Formula  Case  Theory  Remark  ΔE_HOMO relative to the polar Pca2_1 film, aligned at the anions [eV]  Conduction band minimum relative to that of the polar Pca21 film (aligned at the anions) [eV]
ZrO2 with the monoclinic P21/c structure, La acceptors on 6.25% of the cation sublattice, O-site vacancies (1.56%) providing charge compensation  polar-phase (111) in-plane lattice, ε∥ = +1%, this phase in its lowest-energy epitaxial orientation, single quasirandom Zr30La2O63 supercell  HSE06 on r2SCAN+rVV10 geometries  not checked against measurements  -0.10  -0.04
orthorhombic antipolar HfO2 (space group No. 61, Pbca) containing gadolinium on 6.25% of its cation sites and charge-balancing oxygen vacancies on 1.56% of its O sites  polar-phase (001) in-plane lattice, ε∥ = +2%, this phase in its lowest-energy epitaxial orientation, single quasirandom Hf30Gd2O63 supercell  HSE06 on r2SCAN+rVV10 geometries  not checked against measurements; 4f levels left out  -0.04  0.56
tetragonal (P42/nmc) HfO2 with Be on 3.12% of the cation sites and compensating vacancies on 1.56% of the O sites  clamped to the polar phase's (111) plane at -2% biaxial strain, in its own lowest orientation, one quasi-random Hf31BeO63 cell  HSE06 on r2SCAN+rVV10 geometries  not checked against measurements; the tetragonal cell is distorted, and is tetragonal only on average  -0.11  0.51
polar orthorhombic (Pca21) ZrO2 with Be on 3.12% of the cation sites and compensating vacancies on 1.56% of the O sites  clamped to the polar phase's (111) plane at -2% biaxial strain, in its own lowest orientation, one quasi-random Zr31BeO63 cell  HSE06 on r2SCAN+rVV10 geometries  not checked against measurements  0.00  0.00
HfO2 with the monoclinic P21/c structure, Er acceptors on 6.25% of the cation sublattice, O-site vacancies (1.56%) providing charge compensation  polar-phase (001) in-plane lattice, ε∥ = -2%, this phase in its lowest-energy epitaxial orientation, single quasirandom Hf30Er2O63 supercell  HSE06 on r2SCAN+rVV10 geometries  not checked against measurements; 4f levels left out  -0.10  0.32
polar Pca2₁ ZrO2 containing Ba on 6.25% of cation sites together with compensating O-site vacancies on 3.12% of O sites  polar-phase (001) in-plane lattice, ε∥ = +2%, this phase in its lowest-energy epitaxial orientation, single quasirandom Zr30Ba2O62 supercell  HSE06 on r2SCAN+rVV10 geometries  not checked against measurements  -0.03  0.08
polar Pca2₁ ZrO2 containing Mg on 6.25% of cation sites together with compensating O-site vacancies on 3.12% of O sites  polar-phase (001) in-plane lattice, ε∥ = 0%, this phase in its lowest-energy epitaxial orientation, single quasirandom Zr30Mg2O62 supercell  HSE06 on r2SCAN+rVV10 geometries  not checked against measurements; the polar phase is strongly distorted; the best-oriented polar phase is strongly distorted  0.00  -0.01
ZrO2 (T phase, P42/nmc symmetry)  on a (011) polar-phase template at +2% epitaxial strain, each phase in its own minimum-energy orientation  HSE06 on r2SCAN+rVV10 geometries  not checked against measurements  -0.06  0.21
tetragonal (P42/nmc) HfO2 with Gd on 12.5% of the cation sites and compensating vacancies on 3.12% of the O sites  clamped to the polar phase's (001) plane at +2% biaxial strain, in its own lowest orientation, one quasi-random Hf28Gd4O62 cell  HSE06 on r2SCAN+rVV10 geometries  not checked against measurements; the tetragonal cell is distorted, and is tetragonal only on average; 4f levels left out  0.06  0.54
monoclinic (P21/c) Hf0.5Zr0.5O2 with Ga on 12.5% of the cation sites and compensating vacancies on 3.12% of the O sites  clamped to the polar phase's (001) plane at -2% biaxial strain, in its own lowest orientation, one quasi-random Hf14Zr14Ga4O62 cell  HSE06 on r2SCAN+rVV10 geometries  not checked against measurements  -0.08  -0.10
tetragonal (P42/nmc) Hf0.5Zr0.5O2 with Y on 12.5% of the cation sites and compensating vacancies on 3.12% of the O sites  clamped to the polar phase's (111) plane at 0% biaxial strain, in its own lowest orientation, one quasi-random Hf14Zr14Y4O62 cell  HSE06 on r2SCAN+rVV10 geometries  not checked against measurements; the tetragonal cell is distorted, and is tetragonal only on average  -0.06  0.08
ZrO2 with the monoclinic P21/c structure, Ga acceptors on 6.25% of the cation sublattice, O-site vacancies (1.56%) providing charge compensation  polar-phase (001) in-plane lattice, ε∥ = -3%, this phase in its lowest-energy epitaxial orientation, single quasirandom Zr30Ga2O63 supercell  HSE06 on r2SCAN+rVV10 geometries  not checked against measurements  -0.09  -0.22
t-ZrO2:Sr (P42/nmc) with 6.25% Sr on the cation sublattice and 3.12% charge-compensating V_O on the O sublattice  polar-phase (111) in-plane lattice, ε∥ = 0%, this phase in its lowest-energy epitaxial orientation, single quasirandom Zr30Sr2O62 supercell  HSE06 on r2SCAN+rVV10 geometries  not checked against measurements  -0.09  0.53
cerium-doped tetragonal-phase ZrO2 (P42/nmc), doping level 12.5% of cation sites  polar-phase (001) in-plane lattice, ε∥ = 0%, this phase in its lowest-energy epitaxial orientation, single quasirandom Zr28Ce4O64 supercell  HSE06 on r2SCAN+rVV10 geometries  not checked against measurements  -0.19  0.05